Simulation summary

compound & symmetry & functional & energy of formation [eV/atom] \\
\hline
YAuGa & P6$_3$/mmc & SCAN & -1.08 \\
Ba2In2O5 & C2/m & DFT (r2SCAN) & -2.25 \\